With LAK on r2SCAN geometries, we obtain for an O atom (bonded to 3 Ga; 2.62 Å from the defect) at interstitial H (charge -1; as H on metal; nearest metals Zn at 1.6 Å, Ga at 1.8 Å, Ga at 2.7 Å, In at 3.1 Å and Ga at 3.3 Å) in glassy InGaZnO4 (remark: such values missed their lab check; a learned potential made the glass; usually not the lowest form at this charge) a ¹⁷O quadrupole coupling constant (C_Q) of 5.36 MHz.